Compound & Space group & Case & Method & Cell volume per atom [Å^3/atom] \\
\hline
GaAlN$_{2}$ & P3m1, #156 & biaxial ε$_{∥}$ = +1.5%, (10$\bar{1}$0) plane & PBEsol & 11 \\